r²SCAN ΔSCF on r²SCAN+rVV10 geometries predicts that a surface Ru atom (bonded to 6 Al and 4 Ru, and to F of the adsorbate; level with the adsorbate-free surface's top heavy atom; one of 2 alike) beside reacted SF6 (split into F3S (on Ru), 2 × F (on Al and Ru) and F (on Al)) on bare RuAl(110) surface (surface coverage 1.00 nm⁻²) (remark: its lab check passed, but had no case like this; other products may be lower) has a ΔBE(Ru 3d5/2) vs. the substrate peak of -0.10 eV, an initial-state term of ΔE<sub>B</sub>(Ru 3d5/2) relative to the substrate line of 0.05 eV and a core-hole screening contribution to the Ru 3d5/2 BE shift relative to the substrate signal of -0.15 eV.